Simulation summary

Within PBEsol on rescaled r2SCAN geometries, C trapped at a vacancy of Ni in Ni2Si (nickel silicide) [Pnma] (lowest in energy of the symmetry-distinct Ni sites, C coordination: 3 Ni + 3 Si) (remark: not checked against measurements) is found to have a binding energy of interstitial C to the vacancy (positive if they attract, without zero-point energy) of 0.44 eV and a binding energy of interstitial C to the vacancy (positive if they attract, with zero-point energy from r2SCAN) of 0.46 eV.

C trapped at a vacancy of Ti in TiSi2 [Fddd] (C next to 4 Si) was studied in PBEsol on rescaled r2SCAN geometries (remark: not checked against measurements), where its binding energy of interstitial C to the vacancy (positive if they attract, without zero-point energy) equals 0.48 eV and its binding energy of interstitial C to the vacancy (positive if they attract, with zero-point energy from r2SCAN) equals 0.48 eV.